DFT results

| crystal | space group | system | theory | remark | result |
|---|---|---|---|---|---|
| bare Mo(110) | - | Cl atom (in Cl4Ta; bonded to Ta, and to Mo of the surface; one of 2 alike) of the adsorbed product of the step TaCl5 → TaCl4* + Cl*, coverage 0.89 per nm² | r2SCAN on r2SCAN+rVV10 geometries | the product may have lower forms | Bader charge of Cl (ground state) -0.63 e; Bader charge of Cl (with the core hole, counting its charge) -0.06 e; adsorbate's gain of Bader electrons with the core hole (which overstates the charge transfer) 0.72; range of the initial-state Cl 2p3/2 shifts over the like atoms (highest less lowest) 0.08 eV |
| α-Al2O3 | R-3c | Cl on O's site next to Ge on Al's site, charge 0, atom: Cl with 3 Al at 2.13 to 2.24 Å, 1 Ge at 2.46 Å and 5 O at 2.70 to 2.74 Å, part of the defect | r2SCAN | - | Bader charge of Cl (ground state) -0.88 e |